| Compound | Space group | Theory | Bulk modulus B0 [GPa] |
|---|---|---|---|
| Li4P2O7 | P-1 | DFT (r2SCAN) | 58 |
| Ti4CrC4 | I4/m | DFT (r2SCAN) | 200 |
| Ga3CoYGe | #107 | DFT (r2SCAN) | 97 |
| RaSbO2Br | #63 | r²SCAN+rVV10 | 43 |
| W3CuY4Sr8O24 | #2 | r²SCAN+U+rVV10 | 134 |
| Ni3Cu13 | Im-3m | DFT (r2SCAN) | 175 |
| Pt3Pd | #139 | DFT (r2SCAN) | 241 |
| AlZnON | #31 | DFT (r2SCAN) | 179 |